Compound & System & Method & Remark & Result \\
\hline
4-cation-layer (0001) free-standing slab of La2O3 in the hexagonal P-3m1 phase & indexed on a 3.9 × 3.9 × 6.1 Å cell, 2×2 supercell, 1 O per face each replaced by 2 Cl, per 53 Å² cell & HSE06 on r2SCAN+rVV10 geometries & not checked against measurements; the film left that phase as it relaxed, and what it became depends on the search & slab excess energy over the bulk crystal and isolated HCl and H2O at 0 K, divided by the combined area of both faces -0.073 J/m²; energy relative to the bulk hexagonal (P-3m1) phase and free HCl and H2O at 0 K -30.3 meV per cation; reaction energy relative to the bare film per O replaced by 2 Cl, consuming HCl and releasing H2O (negative if favorable) -2.659 eV; absolute value of the vacuum-level discontinuity across the film 0.00 eV \\
substrate-free ZrO2 film with a thickness of 8 cation layers, cut parallel to the (011) plane of the polar Pca21 crystal & polar axis ∥ c, biaxial strain ε = -1.5%, uncapped & r2SCAN+rVV10 & not checked against measurements; includes the effect of the field from its faces' net charge; it may have no barrier to the lower form; only metastable & surface excess energy per unit area, averaged over both sides and referenced to the equally strained crystal 2.099 J/m²; excess energy over the strain-free bulk monoclinic polymorph (P21/c) 653.8 meV per cation; E − E_min (E_min: lowest energy found for this film) 164 meV per cation \\